Simulation summary

Compound; Symmetry; Case; Theory; Remark; Result
the gas-phase dissociative ionization e⁻ + NiFCl → NiCl⁺ + F + 2 e⁻; -; -; CCSD(T)//ωB97X-D3(BJ); not checked against measurements; thermochemical threshold energy at 0 K 14.05 eV
gaseous Ti(NHSi(NH2)3)(N(CH3)2)3; -; -; ωB97X-D3(BJ); -; dipole moment 2.09 D
gas-phase negative ion formation via e⁻ + POBr → PO⁻ + Br; -; -; CCSD(T)//ωB97X-D3(BJ); not checked against measurements; thermochemical threshold energy at 0 K 1.95 eV
RhHCl2(ads) → RhCl2(ads) + H(ads) on RhAl(110) with mixed Al/Rh termination; -; -; harmonic transition-state theory on RPBE//rev-vdW-DF2; -; "log10 of the forward rate constant in s⁻¹ (200 °C) 11.0; log10 of the forward rate constant in s⁻¹ (300 °C) 11.4; log10 of the forward rate constant in s⁻¹ (400 °C) 11.7; log10 of the backward rate constant in s⁻¹ (300 °C, per site at unit coverages) 8.2"
gas-phase reaction SnH3(NiPr2) → SnH4 + iPrN=CMe2; -; -; transition-state theory on ωB97M(2)//PBE0-D3(BJ); not checked against measurements; "log10 of the high-pressure rate constant in s⁻¹ (200 °C) -14.0; log10 of the high-pressure rate constant in s⁻¹ (300 °C) -9.2; log10 of the high-pressure rate constant in s⁻¹ (400 °C) -5.8"
potassium adatom on a free-standing trigonal-prismatic (2H) WSe2 monolayer; -; -; r2SCAN+rVV10; "depends on the cell's size; not checked against measurements"; formation energy when neutral (from bcc K) -0.42 eV
cubic cobalt monosilicide (CoSi); P213; Mo substitutional on Si (Mo_Si); RPBE + defect scattering theory; "not checked against measurements; only the initial slope, as a whole at.% may add far less; may not be converged with the cell's size"; residual resistivity in the dilute limit 164 μΩ cm per at.%
LiNbO3-type lithium tantalate; -; W interstitial defect (W_i), with the pure elements as reservoirs; HSE06; "a lower state may be missing; the guest may have taken a host atom's site; a hybrid suits this metal reservoir poorly; not checked against measurements"; "formation energy with Fermi level at valence band top (charge +5) -14.97 eV; formation energy with Fermi level at valence band top (charge +4) -11.59 eV; formation energy with Fermi level at valence band top (charge +3) -7.73 eV; formation energy with Fermi level at valence band top (charge +2) -3.50 eV"
orthorhombic Ca2InN; Cmcm; r2SCAN structure, axes a < c < b; r2SCAN + SOC + Boltzmann transport with a constant mean free path; not checked against measurements; "transverse orbital magnetoresistance Δρ/ρ (averaged over three axes, with field times mean free path at 100 T nm) 1.6 %; transverse orbital magnetoresistance Δρ/ρ (averaged over three axes, with field times mean free path at 1000 T nm) 64 %; longitudinal orbital magnetoresistance Δρ/ρ (averaged over three axes, with field times mean free path at 100 T nm) 0.32 %; longitudinal orbital magnetoresistance Δρ/ρ (averaged over three axes, with field times mean free path at 1000 T nm) 13 %"
Al3O3N with an amorphous structure; -; reaction Al-O + H2O → Al-OH + H-O of one molecule with one Al-O bond, at one 1.77 Å bond picked for a low product, with the attacked Al bonded to 3 O and 1 N, and the leaving O to 3 Al at angles of 92° and 134° to the bond; PBE0-D3(BJ) on r2SCAN+rVV10 geometries; "the same calculation in r2SCAN+rVV10 missed its lab check on reaction energies; a learned potential made the glass; other bonds change too; the search is unsure in glasses with a metal; the molecule splits at another bond first"; reaction energy (from the free gas and the empty glass, negative if favourable) -1.05 eV
O2* dissociation to 2 O* on CH2CHCH2/Rh(111) at a coverage of 3.0 CH2CHCH2/nm²; -; 1.01 nm² cell; optB88-vdW//rev-vdW-DF2; "the same calculation in rev-vdW-DF2 missed its lab check on clean surfaces' barriers; any barrier to entering the layer is left out"; energy of the transition state relative to the gas-phase reactant -1.86 eV
rutile germania; P42/mnm; complex of an O vacancy and a N substitutional on O (V_O–N_O), charge +1, atom: O with 3 Ge at 1.76 to 1.87 Å, 3.9 Å from the defect; r2SCAN; -; "Bader charge of O (ground state) -1.31 e; change in the Bader charge of O (from the perfect crystal) -0.02 e"
amorphous InGaZnO4 of low density (5.53 g/cm³); -; Ga atom (bonded to 5 O at 1.84 to 2.05 Å), defect-free, quenched sample 7; HSE06 on r2SCAN geometries; "such values missed their lab check; a learned potential made the glass"; quadrupole coupling C_Q of ⁷¹Ga -12.6 MHz
Ir* on Ir(211) in the presence of 5.5 preadsorbed F* per nm²; -; 1.09 nm² cell; rev-vdW-DF2; an adsorbed state may be short-lived; "net Bader charge on the adsorbate 0.41 e; work function change on adsorption -0.27 eV; highest harmonic wavenumber of the adsorbate 165 cm-1"
wurtzite Al0.67Sc0.33N with Mg on 2.08% of the cation sites and Hf on 2.08% of the cation sites; -; stress-free, one quasi-random Al30Sc16HfMgN48 cell, single domain; HSE06; the same calculation in r2SCAN+rVV10 missed its lab check; "piezoelectric constant d33 25.3 pm/V; piezoelectric constant d31 -9.0 pm/V; piezoelectric constant d15 -2.1 pm/V; piezoelectric constant d33,f of a clamped film (along c) 13.24 pm/V"
CHCHCHCCH(a) → CHCHCH(a) + CHC(a) at the Al-terminated RuAl(100) surface; -; -; optB88-vdW//rev-vdW-DF2; not checked against measurements; reaction energy (each species adsorbed separately) 0.51 eV
α-cristobalite SiO2(101) surface with 4.9 single silanol groups per nm²; -; "Sn atom (in C4H13N2Sn; bonded to H and 2 N, and to O of the surface) of the adsorbed product of the step O-Sn(NMe2)3* → O-SnH(NMe2)2* + MeN=CH2 (earlier: Sn(NMe2)4 binds at O-H and loses NMe2 as HNMe2), coverage 0.61 per nm²"; HSE06 ΔSCF on r2SCAN+rVV10 geometries; "its lab check passed, but had no case like this; its calibration, in a metal, may not carry over; the product may have lower forms"; core-level Sn 3d5/2 binding energy (from the vacuum level of the adsorbate-free surface, calibrated to one measured line) 493.22 eV
the gas-phase reaction SnCl3(NSi2H6) → SnCl3 + NSi2H6; -; NSi2H6: disilylamido; r2SCAN-D4//PBE0-D3(BJ); not checked against measurements; bond dissociation enthalpy at 298 K 292.6 kJ/mol
gas-phase WSCl4 fragmenting into WSCl3 and atomic chlorine; -; -; r2SCAN-D4//ωB97X-D3(BJ); not checked against measurements; bond dissociation energy at 0 K 3.12 eV
zinc-blende GaP; F-43m; interstitial H, charge +1, no free-carrier scattering; HSE06 (partly with r2SCAN force constants) + T-matrix and Boltzmann transport; "the same calculation in r2SCAN missed its lab check on dopants that give free carriers; the defect's scattering is probably a little low; rough, as an atom is too loosely held to be harmonic"; "lattice thermal conductivity at 300 K (1e17 defects/cm³) 112 W/(m K); lattice thermal conductivity at 300 K (1e18 defects/cm³) 101 W/(m K); lattice thermal conductivity at 300 K (1e19 defects/cm³) 71.0 W/(m K); lattice thermal conductivity at 300 K (1e20 defects/cm³) 36.0 W/(m K); lattice thermal conductivity at 300 K (1e21 defects/cm³) 13.7 W/(m K)"
monoclinic hafnia; P21/c; complex of an O vacancy and an Y substitutional on Hf (V_O–Y_Hf), charge 0, spin 1/2, on the O site with 3 Hf at a mean 2.08 Å, about C1 symmetry, nucleus: O with 3 Hf at 2.04 to 2.18 Å, 3.73 Å from the atom with the most spin; HSE06; -; "isotropic ¹⁷O hyperfine coupling a -8.77 MHz; axial ¹⁷O hyperfine coupling b (A∥ = a + 2b) -1.58 MHz; quadrupole coupling eQVzz/h of ¹⁷O 1.20 MHz; field-gradient asymmetry η 0.70; net spin on the atom (in its Voronoi cell) 0.037 electrons; net s spin on the atom (in its PAW sphere) 0.001 electrons"
a-InSiZnO_x (In:Si:Zn = 3:1:2); -; -; HSE06; "a learned potential made the glass; not checked against measurements"; "share of the highest filled state on In 3 %; share of the highest filled state on Si 0 %; share of the highest filled state on Zn 12 %; share of the highest filled state on O 85 %"
gaseous AlBrI; -; name: bromoiodoaluminium; CCSD(T)//ωB97X-D3(BJ); -; adiabatic ionization energy 7.33 eV
SF6/NiAl(110), clean surface; -; coverage 1.08 per nm², intact; r2SCAN+rVV10; at best metastable, as a reacted form is lower in r2SCAN+rVV10; "shortest nonbonded distance from adsorbate F to surface Al 3.37 Å; largest change in S-F bond length on adsorption 0.005 Å"
cubic diamond (carbon); -; substitutional O impurity (O_C), charge +1, 1 unpaired electron, no free-carrier scattering, 1e20 defects/cm³; PBEsol (partly with r2SCAN force constants) + T-matrix and Boltzmann transport; "the same calculation in r2SCAN missed its lab check on dopants that give free carriers; leaves out scattering by the defect's spin or reorientation; from a small supercell, whose images affect the defect strongly"; "mean phonon-defect scattering rate from the force-constant change alone (4 THz) 0.22 ns⁻¹; mean phonon-defect scattering rate from the force-constant change alone (6 THz) 1.2 ns⁻¹; mean phonon-defect scattering rate from the force-constant change alone (8 THz) 4.6 ns⁻¹; mean phonon-defect scattering rate from the force-constant change alone (12 THz) 40 ns⁻¹; mean phonon-defect scattering rate from the force-constant change alone (16 THz) 130 ns⁻¹; mean phonon-defect scattering rate from the force-constant change alone (24 THz) 100 ns⁻¹"
PH3* dissociation to PH2* + H* at the (110) surface of molybdenum; -; -; r2SCAN+rVV10//rev-vdW-DF2; "the same calculation in rev-vdW-DF2 missed its lab check; no saddle, as the path falls straight to the products; a reactant or product has no intact minimum; further bonds break past the saddle"; energy of the proposed path's top relative to the gas-phase reactant -1.91 eV
[MnO4]²⁻ dissolved in water; -; tetrahedral, doublet; B3LYP-D4/C-PCM with no outer waters; -; bond length from Mn to oxo 1.642 Å
an adlayer of N(CH3)2 on Si-terminated NbSi2(10-12); -; 1.53 nm² cell; r2SCAN+rVV10//rev-vdW-DF2; not checked against measurements; "mean formation energy per adsorbate (0.7 per nm², against CH4(g), NH3(g) and H2(g)) 0.69 eV; mean formation energy per adsorbate (2.0 per nm², against CH4(g), NH3(g) and H2(g)) 0.73 eV; mean formation energy per adsorbate (3.3 per nm², against CH4(g), NH3(g) and H2(g)) 1.04 eV; mean formation energy per adsorbate (3.9 per nm², against CH4(g), NH3(g) and H2(g)) 1.13 eV"
clean CoSi2(111) with the surface stacking sequence Si/Co/Si; -; "surface Si atom (bonded to 3 Co, and to O of the adsorbate; 0.1 Å above the adsorbate-free surface's top heavy atom) beside intact adsorbed SiMe3(OMe), coverage 0.91 per nm²"; r2SCAN on r2SCAN+rVV10 geometries; -; "Bader charge of Si (ground state) 0.85 e; Bader charge of Si (with the core hole, counting its charge) 0.05 e"
gas-phase reaction CH3CH2SH + Si(NH2)(OSiH3)3 → NH3 + Si(OSiH3)3(SCH2CH3); -; "second reactant: a molecular model of an amino group on oxide; surface modeled: silicon oxynitride"; ωB97X-D3(BJ); -; "reaction entropy at 298 K and 1 bar -45.0 J/(mol K); zero-point contribution to the reaction enthalpy 4.8 kJ/mol"
rhombohedral NaSnS2; R-3m; r2SCAN structure; PBEsol; the lattice has imaginary phonons at 295 K in one or more functionals; "ballistic conductance per area (across the (0001) plane) 0.264 ×10¹⁵ S/m²; ballistic conductance per area (across the (10-10) plane) 0.428 ×10¹⁵ S/m²; ballistic conductance per area (across the (11-20) plane) 0.430 ×10¹⁵ S/m²; ballistic conductance per area (across the (10-11) plane) 0.421 ×10¹⁵ S/m²"
an extra Sc atom in amorphous SiO2; -; charge +2, mean over cells' lowest sites; r2SCAN; "this method missed its lab check; a learned potential made the glass"; distance from Sc to its nearest atom 2.14 Å